Simulation summary

According to LDA, the chromium molybdenum silicide Cr2MoSi in Ama2, #40 has a density of states within about 0.4 eV of the Fermi level of 0.684 states/eV per atom.
At the PBE0 level, Na4PBr in R-3m, #166 (remark: doubtful) shows a computed widest gap near the Fermi level of 1.104 eV.
At the PBE level, ordered Zr0.5Ti0.5Si2 in F222, #22 shows a lattice constant a of 4.971 Å, a lattice constant b of 8.514 Å and a lattice constant c of 8.791 Å.
According to HSE06@PBE, monoclinic Ga2S3 in Cc has a computed band gap of 2.75 eV. In the lab, it shows a band gap of 2.8 eV.
According to LDA, the (0001) surface of W4Re in R-3m (4.5 Å film) has a density of states within about 0.2 eV of the Fermi level of 1.137 states/eV per atom.
According to PBEsol, the point defect In(Au) in strontium gold silicide SrAuSi3 in I4mm, #107 (1/5 substitution) has a density of states within about 0.4 eV of the Fermi level of 0.259 states/eV per atom.
According to PBEsol, the calcium hydride fluoride (110) surface in F-43m, #216 (5.7 Å thick film) has an ionization potential of 4.59 eV.
At the revTPSS level, the ordered Ge0.5Si0.5O2 (110) surface in C222_1, #20 (5.0 Å thick film) shows an ionization potential of 8.49 eV.